First-principles data

InAl4PSb4 [I-4], Bi substituting for Sb, 1 in 12
functional: DFT-r2SCAN
cell parameter a: 9.648 Å
lattice parameter c: 6.114 Å
doped-site bond distance d$_{avg}$, averaged over the 4 nearest neighbours: 2.763 Å
relative change in volume per atom: 0.561 %

Cs$_{2}$MgI$_{4}$ [I4/mmm]
functional: DFT-HSE06
cell parameter a: 5.903 Å
lattice parameter c: 18.94 Å
crystallographic density D$_{x}$: 4.014 g/cm^3
⟨d$_{NN}$⟩: 3.204 Å
shortest nearest-neighbor distance: 2.906 Å